First-principles data

crystal & space group & system & theory & remark & result \\
\hline
monoclinic MgCu$_2$SiTe$_3$S & Pc, No. 7 & - & PBEsol & doubtful & hole effective mass m$_h$* harmonically averaged over directions 0.384 m₀ \\
monoclinic Mg$_2$Co$_2$Ga$_3$ & C2/m, No. 12 & - & PET-OMat-S (machine-learned potential) & without LO-TO splitting & highest Γ-point phonon frequency 297 cm⁻¹ \\
Cu2SnTe3 & Imm2 & - & PBEsol & - & average DOS within approximately ±0.2 eV of the Fermi level 0.152 states/eV per atom \\
monoclinic InGa$_3$N$_3$Sb & Cm, No. 8 & (001)-plane biaxial strain: -2.4% & r2SCAN & - & V/N 18.3 Å^3/atom \\
tetragonal MgBeGe$_2$P$_4$ & I$\bar{4}$, No. 82 & - & PET-OMat-S (machine-learned potential) & - & bulk modulus 71 GPa \\
Al4NP2Sb & Amm2 & - & r2SCAN & - & average DOS within approximately ±0.2 eV of the Fermi level 0.124 states/eV per atom \\
V3PdCu & I4mm & - & PBEsol & - & calculated VBM–CBM gap 0.00 eV \\
orthorhombic Ti$_3$HfNb$_2$GeSi$_2$ & Amm2, No. 38 & - & PBEsol & - & V/N 16.1 Å^3/atom \\